Task: estimate the r²SCAN+U+rVV10 result for FeCr2O8(NO2) (space group C2/m).
Answer: effective mass of electrons at an angle of 10° to the crystallographic a axis 13 m₀, m_e* along b 24 m₀ and electron effective mass in a direction tilted 10 degrees from the perpendicular to the ab plane 37 m₀